At the r2SCAN level, the (10-10) surface of Ni3ZnAs2 in P6/mmm (no spin) shows an E_surf of 0.77 J m⁻². According to r2SCAN, the (150) CuZnGaS3 surface in C2221 has an E_surf of 0.67 J m⁻².